When Ag1 Si2 Y2 (No. 12) is calculated with r2SCAN (remark: metallic, and in good metals electrons carry most of the heat), the bulk modulus divided by modulus of rigidity is 1.52, the longitudinal sound velocity is 5.66 km s⁻¹, the transverse speed of sound is 3.35 km s⁻¹, the average sound velocity is 3.71 km s⁻¹, the Debye temperature T<sub>D</sub> is 402 K and the minimum lattice thermal conductivity κ<sub>min</sub> is 0.91 W/(m·K).

We ran r2SCAN+rVV10 on Ga5P3Te3 (Pmm2) and found that its bulk modulus divided by modulus of rigidity is 1.58, its longitudinal sound velocity is 4.63 km s⁻¹, its transverse speed of sound is 2.71 km s⁻¹, its average sound velocity is 3.01 km s⁻¹, its Debye temperature T<sub>D</sub> is 308 K and its minimum lattice thermal conductivity κ<sub>min</sub> is 0.66 W/(m·K).

We ran r2SCAN on La1 Si1 Sn1 (No. 63) (remark: metallic, and in good metals electrons carry most of the heat) and found that its bulk modulus divided by modulus of rigidity is 1.85, its longitudinal sound velocity is 4.39 km s⁻¹, its transverse speed of sound is 2.46 km s⁻¹, its average sound velocity is 2.74 km s⁻¹, its Debye temperature T<sub>D</sub> is 272 K and its minimum lattice thermal conductivity κ<sub>min</sub> is 0.58 W/(m·K).

When Bi2 Ga4 O9 (No. 55) is calculated with r2SCAN, the bulk modulus divided by modulus of rigidity is 1.81, the longitudinal sound velocity is 5.03 km s⁻¹, the transverse speed of sound is 2.83 km s⁻¹, the average sound velocity is 3.15 km s⁻¹, the Debye temperature T<sub>D</sub> is 399 K and the minimum lattice thermal conductivity κ<sub>min</sub> is 1.1 W/(m·K).

We ran r2SCAN on delafossite CuScO<sub>2</sub> (No. 166) and found that its bulk modulus divided by modulus of rigidity is 3.03, its longitudinal sound velocity is 6.86 km s⁻¹, its transverse speed of sound is 3.28 km s⁻¹, its average sound velocity is 3.69 km s⁻¹, its Debye temperature T<sub>D</sub> is 471 K and its minimum lattice thermal conductivity κ<sub>min</sub> is 1.4 W/(m·K).

When Zr6Co23 (Fm-3m) is calculated with r2SCAN (remark: metallic, and in good metals electrons carry most of the heat), the bulk modulus divided by modulus of rigidity is 1.97, the longitudinal sound velocity is 5.90 km s⁻¹, the transverse speed of sound is 3.25 km s⁻¹, the average sound velocity is 3.62 km s⁻¹, the Debye temperature T<sub>D</sub> is 457 K and the minimum lattice thermal conductivity κ<sub>min</sub> is 1.2 W/(m·K).

When Bi2 S1 Se2 (No. 160) is calculated with r2SCAN+rVV10, the bulk modulus divided by modulus of rigidity is 1.67, the longitudinal sound velocity is 2.93 km s⁻¹, the transverse speed of sound is 1.69 km s⁻¹, the average sound velocity is 1.88 km s⁻¹, the Debye temperature T<sub>D</sub> is 184 K and the minimum lattice thermal conductivity κ<sub>min</sub> is 0.38 W/(m·K).

When La5 N6 Y1 (No. 12) is calculated with r2SCAN, the bulk modulus divided by modulus of rigidity is 1.78, the longitudinal sound velocity is 5.94 km s⁻¹, the transverse speed of sound is 3.37 km s⁻¹, the average sound velocity is 3.74 km s⁻¹, the Debye temperature T<sub>D</sub> is 425 K and the minimum lattice thermal conductivity κ<sub>min</sub> is 1.0 W/(m·K).

We ran r2SCAN on C2 Hf4 O1 (No. 12) (remark: metallic, and in good metals electrons carry most of the heat) and found that its bulk modulus divided by modulus of rigidity is 1.59, its longitudinal sound velocity is 5.25 km s⁻¹, its transverse speed of sound is 3.07 km s⁻¹, its average sound velocity is 3.40 km s⁻¹, its Debye temperature T<sub>D</sub> is 422 K and its minimum lattice thermal conductivity κ<sub>min</sub> is 1.1 W/(m·K).

We ran r2SCAN on B2 Fe1 Ir5 Mg2 (No. 127) (remark: metallic, and in good metals electrons carry most of the heat) and found that its bulk modulus divided by modulus of rigidity is 1.97, its longitudinal sound velocity is 5.33 km s⁻¹, its transverse speed of sound is 2.93 km s⁻¹, its average sound velocity is 3.27 km s⁻¹, its Debye temperature T<sub>D</sub> is 416 K and its minimum lattice thermal conductivity κ<sub>min</sub> is 1.1 W/(m·K).

When Nb1 O4 W1 (No. 65) is calculated with r2SCAN+U, the bulk modulus divided by modulus of rigidity is 3.13, the longitudinal sound velocity is 6.46 km s⁻¹, the transverse speed of sound is 3.06 km s⁻¹, the average sound velocity is 3.44 km s⁻¹, the Debye temperature T<sub>D</sub> is 448 K and the minimum lattice thermal conductivity κ<sub>min</sub> is 1.3 W/(m·K).

When Sn4 Ti6 Zr1 (No. 166) is calculated with r2SCAN (remark: metallic, and in good metals electrons carry most of the heat), the bulk modulus divided by modulus of rigidity is 2.24, the longitudinal sound velocity is 5.12 km s⁻¹, the transverse speed of sound is 2.71 km s⁻¹, the average sound velocity is 3.03 km s⁻¹, the Debye temperature T<sub>D</sub> is 335 K and the minimum lattice thermal conductivity κ<sub>min</sub> is 0.81 W/(m·K).